{"compound": "Cs3Tl3SrBr8", "space_group": "R-3m", "method": "r2SCAN+rVV10", "Sr-site V_zz [×10²¹ V/m²]": 0.59, "strontium electric field gradient (EFG) asymmetry parameter": 0.00, "absolute value of eQV_zz/h at the strontium nucleus [MHz]": 4.35, "highest ν_NQR(Sr) [MHz]": 0.725}
{"compound": "Ga2GeY2", "space_group": "C2/m", "method": "r²SCAN", "Ge-site V_zz [×10²¹ V/m²]": -6.90, "germanium electric field gradient (EFG) asymmetry parameter": 0.27, "absolute value of eQV_zz/h at the germanium nucleus [MHz]": 32.7, "highest ν_NQR(Ge) [MHz]": 5.42}
{"compound": "iron(II) aluminate", "space_group": "I4_1/amd", "method": "r2SCAN+U", "O-site V_zz [×10²¹ V/m²]": 0.71, "oxygen electric field gradient (EFG) asymmetry parameter": 0.43, "absolute value of eQV_zz/h at the oxygen nucleus [MHz]": 0.439, "highest ν_NQR(O) [MHz]": 0.127}
{"compound": "Au5La", "space_group": "P6/mmm", "method": "r²SCAN", "La-site V_zz [×10²¹ V/m²]": 12.2, "lanthanum electric field gradient (EFG) asymmetry parameter": 0.00, "absolute value of eQV_zz/h at the lanthanum nucleus [MHz]": 61.0, "highest ν_NQR(La) [MHz]": 13.1}
{"compound": "Cr2Ni9Sb", "space_group": "P4/mmm", "method": "r²SCAN", "Cr-site V_zz [×10²¹ V/m²]": -0.18, "chromium electric field gradient (EFG) asymmetry parameter": 0.00, "absolute value of eQV_zz/h at the chromium nucleus [MHz]": 0.653, "highest ν_NQR(Cr) [MHz]": 0.327, "Sb-site V_zz [×10²¹ V/m²]": 2.84, "antimony electric field gradient (EFG) asymmetry parameter": 0.00}
{"compound": "Cl5Li2Pd", "space_group": "Cmcm", "method": "r2SCAN+rVV10", "Li-site V_zz [×10²¹ V/m²]": 0.09, "lithium electric field gradient (EFG) asymmetry parameter": 0.68, "absolute value of eQV_zz/h at the lithium nucleus [MHz]": 0.087, "highest ν_NQR(Li) [MHz]": 0.047}
{"compound": "Ga5InZn2", "space_group": "Immm", "method": "r²SCAN", "Zn-site V_zz [×10²¹ V/m²]": -2.80, "zinc electric field gradient (EFG) asymmetry parameter": 0.57, "absolute value of eQV_zz/h at the zinc nucleus [MHz]": 8.27, "highest ν_NQR(Zn) [MHz]": 2.35, "In-site V_zz [×10²¹ V/m²]": 4.83, "indium electric field gradient (EFG) asymmetry parameter": 0.18}
{"compound": "RhS4", "space_group": "P21/c", "method": "r2SCAN+rVV10", "Rh-site V_zz [×10²¹ V/m²]": -5.27, "rhodium electric field gradient (EFG) asymmetry parameter": 0.37}
{"compound": "AgAu6La2", "space_group": "P-3m1", "method": "r²SCAN", "La-site V_zz [×10²¹ V/m²]": -4.89, "lanthanum electric field gradient (EFG) asymmetry parameter": 0.00, "absolute value of eQV_zz/h at the lanthanum nucleus [MHz]": 24.4, "highest ν_NQR(La) [MHz]": 5.22, "Ag-site V_zz [×10²¹ V/m²]": -1.24, "silver electric field gradient (EFG) asymmetry parameter": 0.00}
{"compound": "F8Pb3Ra", "space_group": "I4/mmm", "method": "r²SCAN", "Ra-site V_zz [×10²¹ V/m²]": 0.149, "radium electric field gradient (EFG) asymmetry parameter": 0.00, "F-site V_zz [×10²¹ V/m²]": -2.44, "fluorine electric field gradient (EFG) asymmetry parameter": 0.12}
{"compound": "Ca2F6Ni", "space_group": "P4_2/mnm", "method": "r2SCAN+U", "Ca-site V_zz [×10²¹ V/m²]": 2.33, "calcium electric field gradient (EFG) asymmetry parameter": 0.16, "absolute value of eQV_zz/h at the calcium nucleus [MHz]": 2.30, "highest ν_NQR(Ca) [MHz]": 0.491, "Ni-site V_zz [×10²¹ V/m²]": -0.72, "nickel electric field gradient (EFG) asymmetry parameter": 0.35}
{"compound": "Cl6Cs2LiNp", "space_group": "Fm-3m", "method": "r2SCAN+U", "Cs-site V_zz [×10²¹ V/m²]": 0.168, "cesium electric field gradient (EFG) asymmetry parameter": 0.00, "absolute value of eQV_zz/h at the cesium nucleus [MHz]": 0.014, "highest ν_NQR(Cs) [MHz]": 0.003, "Li-site V_zz [×10²¹ V/m²]": 0.00, "Cl-site V_zz [×10²¹ V/m²]": 3.54}
{"compound": "CsNa2Cd2F7", "space_group": "I4/mmm", "method": "r²SCAN", "Cs-site V_zz [×10²¹ V/m²]": -3.10, "cesium electric field gradient (EFG) asymmetry parameter": 0.00, "absolute value of eQV_zz/h at the cesium nucleus [MHz]": 0.257, "highest ν_NQR(Cs) [MHz]": 0.055, "Na-site V_zz [×10²¹ V/m²]": 0.54, "sodium electric field gradient (EFG) asymmetry parameter": 0.00}
{"compound": "Cl2GdI", "space_group": "C2/m", "method": "r2SCAN+rVV10", "Gd-site V_zz [×10²¹ V/m²]": -4.10, "gadolinium electric field gradient (EFG) asymmetry parameter": 0.18, "absolute value of eQV_zz/h at the gadolinium nucleus [MHz]": 126, "highest ν_NQR(Gd) [MHz]": 63.3, "I-site V_zz [×10²¹ V/m²]": -12.6, "iodine electric field gradient (EFG) asymmetry parameter": 0.09}
{"compound": "ThGeN", "space_group": "P21/m", "method": "r²SCAN", "Th-site V_zz [×10²¹ V/m²]": 30.2, "thorium electric field gradient (EFG) asymmetry parameter": 0.23, "absolute value of eQV_zz/h at the thorium nucleus [MHz]": 2270, "highest ν_NQR(Th) [MHz]": 674, "Ge-site V_zz [×10²¹ V/m²]": -3.06, "germanium electric field gradient (EFG) asymmetry parameter": 0.76}
{"compound": "Ba3PN", "space_group": "P63/mmc", "method": "r2SCAN+rVV10", "N-site V_zz [×10²¹ V/m²]": -0.57, "nitrogen electric field gradient (EFG) asymmetry parameter": 0.00, "absolute value of eQV_zz/h at the nitrogen nucleus [MHz]": 0.284, "highest ν_NQR(N) [MHz]": 0.213}
{"compound": "Mg2RhGeSi", "space_group": "C2/m", "method": "r²SCAN", "Si-site V_zz [×10²¹ V/m²]": 2.53, "silicon electric field gradient (EFG) asymmetry parameter": 0.48}
{"compound": "BiCa2Rh2", "space_group": "C2/c", "method": "r²SCAN", "Bi-site V_zz [×10²¹ V/m²]": -13.6, "bismuth electric field gradient (EFG) asymmetry parameter": 0.99, "absolute value of eQV_zz/h at the bismuth nucleus [MHz]": 138, "highest ν_NQR(Bi) [MHz]": 21.1}
{"compound": "Cl6CoInTl", "space_group": "C2", "method": "r2SCAN+U+rVV10", "Tl-site V_zz [×10²¹ V/m²]": -5.63, "thallium electric field gradient (EFG) asymmetry parameter": 0.02, "Co-site V_zz [×10²¹ V/m²]": 8.24, "cobalt electric field gradient (EFG) asymmetry parameter": 0.24, "absolute value of eQV_zz/h at the cobalt nucleus [MHz]": 83.7, "highest ν_NQR(Co) [MHz]": 17.8}
{"compound": "Ca5Pd4Zn", "space_group": "P4/mmm", "method": "r²SCAN", "Zn-site V_zz [×10²¹ V/m²]": 2.63, "zinc electric field gradient (EFG) asymmetry parameter": 0.00, "absolute value of eQV_zz/h at the zinc nucleus [MHz]": 7.77, "highest ν_NQR(Zn) [MHz]": 2.33}
{"compound": "Sr4SiP4", "space_group": "P42/nmc", "method": "r2SCAN+rVV10", "P-site V_zz [×10²¹ V/m²]": 6.89, "phosphorus electric field gradient (EFG) asymmetry parameter": 0.48}
{"compound": "As3KMg4", "space_group": "R-3m", "method": "r2SCAN+rVV10", "K-site V_zz [×10²¹ V/m²]": -1.30, "potassium electric field gradient (EFG) asymmetry parameter": 0.00, "absolute value of eQV_zz/h at the potassium nucleus [MHz]": 1.89, "highest ν_NQR(K) [MHz]": 0.947}
{"compound": "As3BaCu4", "space_group": "P4/mmm", "method": "r²SCAN", "Ba-site V_zz [×10²¹ V/m²]": -1.76, "barium electric field gradient (EFG) asymmetry parameter": 0.00, "absolute value of eQV_zz/h at the barium nucleus [MHz]": 10.0, "highest ν_NQR(Ba) [MHz]": 5.01, "Cu-site V_zz [×10²¹ V/m²]": -2.87, "copper electric field gradient (EFG) asymmetry parameter": 0.56}
{"compound": "Cd2F8NaZn", "space_group": "Cmmm", "method": "r²SCAN", "Zn-site V_zz [×10²¹ V/m²]": -7.82, "zinc electric field gradient (EFG) asymmetry parameter": 0.21, "absolute value of eQV_zz/h at the zinc nucleus [MHz]": 23.1, "highest ν_NQR(Zn) [MHz]": 6.85}